First-principles data

Q: What does r2SCAN with spin–orbit coupling give for CB electrons in PbFCl-type NdSF?
A: The S at carrier concentration 1e+18 cm⁻³ and T = 300 K is -390 μV K⁻¹, the S at carrier concentration 1e+19 cm⁻³ and T = 300 K is -200 μV K⁻¹ and the S at carrier concentration 1e+20 cm⁻³ and T = 300 K is -61 μV K⁻¹.

Q: What does HSE06 hybrid DFT give for HfMgN2 [No. 166]?
A: The clamped-ion dielectric permittivity ε(∞) is 6.69, the refractive index (RI) is 2.59, the double refraction is 0.328, the optical reflectivity at photon energies below Eg is 0.196 and the electronic dipole polarizability is 7.01 Å³ per formula unit.

Q: What does r2SCAN with spin–orbit coupling give for CB electrons in phenakite (Be2SiO4)?
A: The S at carrier concentration 1e+18 cm⁻³ and T = 300 K is -407 μV K⁻¹, the S at carrier concentration 1e+19 cm⁻³ and T = 300 K is -216 μV K⁻¹ and the S at carrier concentration 1e+20 cm⁻³ and T = 300 K is -70 μV K⁻¹.

Q: What does r2SCAN with spin–orbit coupling give for MgCu2SiSe2S2 [No. 5]?
A: The thermoelectric power of the undoped crystal at 900 K is -668 μV K⁻¹.